According to PBEsol on r2SCAN+rVV10 geometries, an m-Hf₀.₅Zr₀.₅O₂ (-111) slab in vacuum (P21/c, 3 cation layers) (alternating Hf and Zr planes, 4 H₂O adsorbed per 44 Å² cell on each surface) (remark: not checked against measurements; some molecules are loosely bound and turn easily; sensitive to the arrangement of H) has a magnitude of the difference between its faces' vacuum levels of 0.01 eV.
At the HSE06 on r2SCAN+rVV10 geometries level, a free-standing (110) film of 8 cation layers cut from tetragonal (P42/nmc) ZrO2 (indexed on a 3.6 × 3.6 × 5.2 Å cell, with 2 H2O taken up on each face per 26 Å² cell) (remark: not checked against measurements; sensitive to the arrangement of H) shows a magnitude of the difference between its faces' vacuum levels of 0.00 eV and a change in ionisation energy from the bare film (from the bulk band edge, mean of both faces) of -2.08 eV.